Nb2CrRu (space group P4/mmm), (110) surface plane, 8.7-Å-thick slab; mBEEF (remark: doubtful: the cells may be in different spin or electronic states, so their differences needn't come from the stated change); work function φ 4.52 eV
MoIr5Al4 (space group P4/mmm), (101) surface, 5.7 Å film; DFT (r2SCAN); work function φ 4.15 eV
Sr2PdCuAs4, thin (110)-oriented layer, thickness ≈ 8 Å, indices referred to the ordered cell, Co substituted for the outermost Pd; optB88-vdW; work function φ 3.87 eV
BaGa2Si2 (space group Cmcm), (100) surface plane, 6.4-Å-thick slab; DFT (PBEsol); work function φ 3.74 eV
RhPdAs (space group P4/nmm), (100) surface, 3.9 Å film; r2SCAN+D3(BJ)-ATM; work function φ 4.72 eV
CeCuOTe (space group P4/nmm), (100) surface plane, 6.0-Å-thick slab; DFT (PBEsol); work function φ 2.73 eV
V3S2 (space group I4/mmm), sheet, 2 layers; rev-vdW-DF2; work function φ 4.51 eV
NbRh2Al3, (110) film, about 8 Å thick (on the ordered crystal's own axes); hybrid DFT (HSE06); work function φ 4.44 eV
MgY2 (space group Cmcm), (001) surface, 13.5 Å film; r2SCAN+D3(BJ)-ATM; work function φ 3.45 eV
Zr2Co3Si4 (space group Cmce), (110) surface plane, 7.2-Å-thick slab; hybrid DFT (HSE06); work function φ 4.38 eV
RuNi4 (space group Immm), (010) surface plane, 5.3-Å-thick slab; DFT (PBEsol); work function φ 5.04 eV
MgYPdAg (space group F-43m), (110) surface, 21.6 Å film; DFT (r2SCAN); work function φ 3.35 eV
HfRuNiSi2 (space group I-4m2), (100) surface plane, 7.6-Å-thick slab; TM; work function φ 4.60 eV
filled β-Mn-type Mo3Pt2N, (001) surface plane, 3.4-Å-thick slab; DFT (PBEsol); work function φ 4.51 eV
Sc3PtZn3Si2 (space group P-62m), (10-10) surface, 16.9 Å film; hybrid DFT (HSE06); work function φ 3.36 eV
WNi2, thin (110)-oriented layer, film thickness ~11 Å, {111}-oriented with respect to the parent cubic axes, Co in place of the outermost Ni; DFT (r2SCAN) (remark: doubtful); work function φ 5.14 eV
Ag3In (space group P6_3/mmc), (0001) surface plane, 9.5-Å-thick slab; hybrid DFT (HSE06); work function φ 4.39 eV
MnRu2Sn (space group Fm-3m), (110) surface plane, 4.3-Å-thick slab; DFT (PBEsol) (remark: not the ground state); work function φ 4.55 eV
LaPtGa3 (space group I4mm), (100) surface plane, 10.8-Å-thick slab; HISS; work function φ 4.09 eV
SrAu2Al2, (100) film, about 9 Å thick (on the ordered crystal's own axes), with Ge for the outermost Al; DFT (PBEsol); work function φ 3.98 eV
orthorhombic chromium monoboride, (100) surface plane, 8.7-Å-thick slab; OFR2; work function φ 4.50 eV; vs lab value: CrB (Cmcm): work function = 3 eV (thermionic emission)
Zr3NbBi (space group C2/m), (001) surface plane, 11.0-Å-thick slab; hybrid DFT (HSE06); work function φ 4.12 eV
K2N2Cl, thin (010)-oriented layer, thickness ≈ 8 Å, indices referred to the ordered cell, Cs substituted for the outermost K; DFT (r2SCAN); work function φ 0.89 eV
CuAl5 (space group P4/mmm), (101) surface plane, 5.4-Å-thick slab; DFT (PBEsol); work function φ 4.23 eV
tin monoxide, N atom occupying an O lattice site in a sheet, 12.5% N-doped; r2SCAN+rVV10; work function φ 5.21 eV
Np2Ni2In (space group P4/mbm), (100) surface plane, 3.5-Å-thick slab; HSEsol (remark: not the ground state); work function φ 2.73 eV
Ti3Cu (space group P4/mmm), (110) surface plane, 6.1-Å-thick slab; hybrid DFT (HSE06); work function φ 3.89 eV
Fe2Ga2S5 (space group P6_3/mmc), atomically thin sheet, thickness of 2 layers; rVV10 (remark: not the ground state); work function φ 4.60 eV
Ti6Bi2N (space group P-3m1), (0001) surface plane, 4.8-Å-thick slab; DFT (r2SCAN); work function φ 3.98 eV
FeAuSb4 (space group P2_1/c), (010) surface plane, 12.8-Å-thick slab; DFT (PBEsol); work function φ 4.24 eV
HfV3C4 (space group R-3m), (11-20) surface plane, 7.5-Å-thick slab; HSE12s; work function φ 3.89 eV
Fe2Ni5 (space group R-3m), (11-20) surface plane, 4.9-Å-thick slab; DFT (r2SCAN); work function φ 4.29 eV